First-principles data

compound & case & method & remark & transition level above valence band of 4H-SiC (-1/-2) [eV] & transition level below conduction band of 4H-SiC (-1/-2) [eV] \\
\hline
C vacancy near the SiO$_{2}$/4H-SiC interface, with SiO$_{2}$ on both polar faces & interface 2: SiO$_{2}$ on the (000-1) C-polar face of 4H-SiC, site 3.1 Å into the 4H-SiC, 4 Si neighbours & HSE06 & one site in one model; involves a charge that breaks a bond of the interface's own; this method missed its lab check & 2.77 & 0.37 \\